Computed values

According to HSE06, oxygen interstitial near the heterointerface of an amorphous HfO₂ film on amorphous InGa₃Zn₂O₈ (0.1 Å from interface 2 on the a-HfO₂ side, q = +2: 1 In + 2 O neighbours, q = -2: 2 Ga + 1 In + 1 Zn neighbours) (remark: one site in one model; a metastable level; the defect moves or rebonds away from this site; this method missed its lab check) has an ε(-1/-2) − E_VBM, a-InGa₃Zn₂O₈ of 1.59 eV, a separation between the amorphous InGa₃Zn₂O₈ conduction-band edge and the -1/-2 trap level, EC − Et of 1.27 eV, an ε(-1/-2) − E_VBM, a-HfO₂ of 1.46 eV and a separation between the amorphous HfO₂ conduction-band edge and the -1/-2 trap level, EC − Et of 4.10 eV.